With rev-vdW-DF2, we obtain for CH3CNHCH2/Ru(10-15) (remark: this method missed its lab check) a formation energy relative to CH4(g), NH3(g) and H2(g) of 1.77 eV. Calculations on CHCCC/Mo(321) with optB88-vdW//rev-vdW-DF2 (remark: the same calculation in rev-vdW-DF2 missed its lab check) yield a formation energy relative to CH4(g) and H2(g) of 3.81 eV.